Calculated properties

With PBEsol+SOC, we obtain for Ca3Al4Zn2 in P-62m (remark: doubtful) a density of electronic states g(E) within roughly 0.2 eV on either side of the Fermi level of 0.483 states/eV per atom.
With HISS, we obtain for MgZnSe2 in R-3m an average electron effective mass of 0.23 m_0.
Calculations on In2Al in C2/m with GGA-PBEsol yield a ΔE$_{f}$ of 0.12 eV atom⁻¹.
With r²SCAN, we obtain for RhPtNiAl$_{3}$ in P3m1 (-4.5% (0001) biaxial strain, out-of-plane dimension fixed) a ⟨d$_{NN}$⟩ of 2.460 angstrom, a shortest Rh–X distance (X in the first shell) of 2.460 angstrom and a longest Rh–X distance (X = first-shell neighbor) of 2.900 angstrom.